Simulation summary

RPBE//r2SCAN+rVV10 predicts that the reaction O-H* + BCl3 + H2O → O-BCl2* + HCl + H2O (first ligand exchange) on (101) face of α-cristobalite (SiO2) bearing 4.9 single silanols (≡Si–OH) per square nanometre (cell area 1.63 nm²) (remark: not checked against measurements) has a binding energy of both co-adsorbed molecules before reaction, negative if bound of -0.24 eV, an energy of the separated products relative to the separated reactants of -0.31 eV, an E_rxn at the preferred site among those considered (non-interacting reactants to non-interacting products) of -0.25 eV, a reaction energy from isolated reactants to adsorbed products (before desorption) of -0.28 eV and an energy of desorption of both gaseous products of -0.02 eV. r2SCAN+rVV10 gives the etch step (*N)Si(OH)3 + H2O(g) + H2O(g) → *NH + H2O(g) + Si(OH)4(g) (H2O breaking the last Si-N back bond, with a second H2O as the proton's relay; once the site has reacted with 2 H2O) on amorphous Si3N4 with NH2 and NH surface densities of 4.3 and 4.3 nm⁻² (at the silicon atom originally bound to oxygen at 1.63, 1.64 and 1.64 Å and to nitrogen at 1.71 Å, with the 1.71 Å bond being cleaved, 1.16 nm² slab model) (remark: not checked against measurements; one patch of a glass that a learned potential made; one site of one small amorphous model; the surface is metastable, as it has a lower form) an E(slab with both reactants co-adsorbed) − E(slab) − ΣE(isolated molecules) of -1.33 eV.